Calculated properties

| crystal | system | theory | remark | minimum O–Hf bond length [Å] | longest O-Hf bond distance [Å] | substrate–adsorbate bond distance d(O–Si) [Å] |
|---|---|---|---|---|---|---|
| clean monoclinic HfO2(001) surface | surface O atom (bonded to 2 Hf, and to Si of the adsorbate; 0.1 Å above the adsorbate-free surface's top heavy atom) beside intact adsorbed Si2H6, coverage 0.95 per nm² | r2SCAN+rVV10 | the surface is metastable, as it has a lower form; at best metastable, as a reacted form is lower; a bond of the surface opens | 2.11 | 2.20 | 1.70 |